crystal, method, work of separation [J/m²], shortest distance across [Å], interface dipole [eV]
I4/mmm Ba₂ZrS₄(001)/R-3 ZnTiO₃(10-14), r2SCAN+rVV10, 0.817, 2.34, -1.29